SnGeO4 (Cmmm); r2SCAN+rVV10; total magnetic moment per atom 0.00 μB per atom
KSiH$_{3}$ (potassium silanide) (Pnma); HSEsol; total magnetic moment per atom 0.00 μB per atom
iron cobalt germanide FeCo$_{2}$Ge$_{2}$ (Pmma); r2SCAN meta-GGA (remark: the magnetic order is undecided); total magnetic moment per atom 0.73 μB per atom
holmium nickel zinc silicide HoNiZnSi$_{2}$ (I$\bar{4}$m2); r2SCAN meta-GGA (remark: 4f moments left out); total magnetic moment per atom 0.00 μB per atom